Calculated properties

wurtzite gallium(III) nitride (space group P63mc), N antisite on the Ga site (N_{Ga}), charge +3, spin 1/2, about Cs symmetry, nucleus: Ga with 4 N at 1.94 to 1.96 Å, 3.49 Å from the atom with the most spin by HSE06 (remark: the isotropic part lacks core polarization) -> gallium-69 hyperfine parameter along the principal axis of weakest coupling -7.52 MHz, ⁶⁹Ga principal hyperfine coupling constant (second largest in magnitude) -8.83 MHz, ⁶⁹Ga A-tensor eigenvalue of largest magnitude -9.17 MHz